First-principles data

1. hydroxylated (101) face of α-cristobalite (SiO2) bearing 4.9 Q³ silanols per nm², etch step (*O)3SiF + HF(g) + H2O(g) → (*O)2SiF2 + *OH + H2O(g) (HF breaking the Si-O back bond, with H2O as the proton's relay; biaxially strained by -2%), periodic slab with a lateral area of 1.57 nm²: HSE06-D3(BJ)//r2SCAN+rVV10 (remark: r2SCAN+rVV10 missed its lab check on barriers; a better way to the gas may need less) effective barrier (largest energy rise from an earlier to a later state along the pathway, including desorption) 1.60 eV
2. gaseous AsMe2(NiPr2), name: (diisopropylamino)dimethylarsine: PBE0-D3(BJ)//ωB97X-D3(BJ) (remark: not checked against measurements) vertical ionisation energy (VIE) 7.29 eV
3. bilayer of GaSe-type Ga2SSe (Se-Ga-Ga-S from the bottom) on SnS2 sliding from AbC AccA to AbC BaaB stacking, stacking notation starts at the bottom, capitals mark anions, common in-plane lattice imposed on the layers: optB86b-vdW (remark: not checked against measurements; sensitive to the choice of valence shells) interlayer binding energy (in AbC AccA stacking) 19.75 meV/Å², sliding barrier height leaving AbC AccA stacking 19.52 meV per unit cell, ΔE_slide/A out of AbC AccA stacking 1.667 meV/Å², sliding energy barrier per cell from AbC BaaB stacking 10.97 meV per unit cell, peak τ along the sliding path out of AbC AccA stacking 359 MPa
4. 5L MoSe2 stack with AbA BcB CaC BcB AbA stacking, stacking written from the bottom layer up, anion sites capitalized: HSE06 on r2SCAN+rVV10 geometries (remark: not checked against measurements) theoretical VBM–CBM gap 1.5 eV
5. Si_Hf near the a-HfO2/a-In3GaZn2O8 interface, 1.5 Å into the amorphous HfO2 from interface 1, at a site bonded to 6 O, Fermi level at the VBM of amorphous In3GaZn2O8, against Si and hcp Hf: HSE06 (remark: one site in one model; a hybrid's energy for a metal is a doubtful reference; not checked against measurements) E^f (q = 0) 3.76 eV
6. the reaction Hf(N(CH3)2)3(Cp)* → Hf(cyclo[CCHCHCHCH])(N(CH3)2)3* + H* on Hf/N-terminated HfN(100): rev-vdW-DF2 (remark: this method puts whole depositions too far uphill; an adsorbate's ring lies on the surface, and has nearly left its metal) reaction energy for separately adsorbed reactants and products -1.26 eV
7. the product complex of the gas-phase abstraction Sb(N(CH3)2)3 + O → Sb(CH3NCH2)(N(CH3)2)2 + OH, triplet: PBE0-D3(BJ)//ωB97X-D3(BJ) (remark: not checked against measurements) relative enthalpy at 298 K (vs. separated reactants) -219.8 kJ mol⁻¹
8. Si dangling bond (backed by two Si and one Ge) with N in place of the Si near the interface of SiO2 on Si0.5Ge0.5(001) strained to Si, located in Si0.5Ge0.5, interface 2 at a distance of 0.8 Å: HSE06 (remark: one site in one model; this method missed its lab check) isotropic hyperfine coupling constant A_iso of the 29Si nucleus with the most spin density, charge state -1 -276.1 MHz
9. wurtzite AlN (space group P63mc, hexagonal), Si substitutional on Al paired with a Ti substitutional on Al (Si(Al)–Ti(Al)), charge -1, C1 symmetry, atom: the defect's Si, with 4 N as neighbours: r²SCAN highest local vibrational mode (LVM) frequency with only this atom allowed to move 630 cm^-1, middle principal Einstein frequency of the atom with the rest of the lattice held fixed 534 cm^-1, single-atom vibrational frequency in the softest direction with all other atoms frozen 523 cm^-1
10. NO adsorbed on Al-terminated D023-ZrAl3(110): rev-vdW-DF2 (remark: some starts fell apart, so it may be short-lived) d(N_ads–Al_surf), shortest 1.89 angstrom, d(N_ads–Zr_surf), shortest 2.27 angstrom, d(O_ads–Al_surf), shortest 1.89 angstrom, d(O_ads–Zr_surf), shortest 2.22 angstrom, N–O bond distance in the adsorbate 1.47 angstrom
11. aqueous conversion of [Cd(C4H4O6)(OH)(H2O)2]⁻ (distorted octahedral, singlet, ligand bound by 2 alcohol OH and 1 carboxyl O, protonated at coordinated alcohol O ×2) to [Cd(C4H3O6)(H2O)4]⁻ (trigonal prismatic, singlet, ligand bound by 1 alcohol O and 1 carboxyl O, protonated at alcohol O), balanced by liquid water; ligand, in any protonation state: L-tartrate: ωB97M-V/SMD//B3LYP-D4 with no outer waters (remark: not checked against measurements) change in standard Gibbs free energy at 25 °C 6.8 kJ mol⁻¹
12. amorphous phase of In-Ga-Zn-O with 5:1:6 cation stoichiometry, O atom (bonded to 2 In and 2 Zn; 3.69 Å from the defect) at an O vacancy holding one H (charge -1; as H on metal; the missing O was bonded to 3 In and 1 Ga; nearest metals In at 2.2 Å, In at 2.6 Å, Ga at 2.7 Å, In at 2.8 Å and In at 3.3 Å): LAK on r2SCAN geometries (remark: such values missed their lab check; a learned potential made the glass; it may ionize in a larger cell; metals trap two of the electrons, and in HSE06 such forms are almost never as stable as charge +1) ¹⁷O QCC (C_Q) 1.54 MHz
13. the reactant complex of the gas-phase oxidative addition Ir(MeCp) + Cl2 → Ir(MeCp)Cl2, triplet: ωB97X-D3(BJ) entropy with respect to the infinitely separated reactants (298 K, 1 bar) -120.3 J/(mol K), net charge of the first reactant fragment from Hirshfeld population analysis 0.00 e, α minus β electron population on the first reactant's atoms 1.98
14. non-polar orthorhombic Pbcn phase of HfO2 doped with strontium on 3.12% of the cation sites, with compensating vacancies on 1.56% and uncompensated vacancies on 1.56% of the O sites, zero external stress, random alloy modelled by one Hf31SrO62 SQS: HSE06 on r2SCAN+rVV10 geometries (remark: not checked against measurements) relative energy with respect to the ferroelectric Pca2_1 phase 24.2 meV per formula unit
15. polar o-ZrO2 with 6.25% of the cations replaced by Ca and 3.12% of the O sites left vacant as compensation, single-domain (001) epitaxial film at +2% in-plane biaxial strain, single Zr30Ca2O62 SQS, 1 ∥ long axis, 3 ∥ polarization defined relative to the fluorite phase: PBEsol (remark: not checked against measurements; the polar phase is strongly distorted; functionals disagree widely) effective d33 of a film clamped by its substrate, along the film normal -4.37 pm/V
16. clean Si(001)-2×1, reaction BH3(g) → BH2* + H* (dissociative adsorption; BH2 goes to the Ge atom and H to the Si atom) at neighbouring atoms of two dimers in one row (bare Si and bare Ge), 2.36 nm² cell: RPBE//r2SCAN+rVV10 (remark: r2SCAN+rVV10 missed its lab check on barriers; a higher saddle may lie on the way; the saddle covers only a later part of the step; the saddle covers only part of the step) ΔE‡_rev 0.33 eV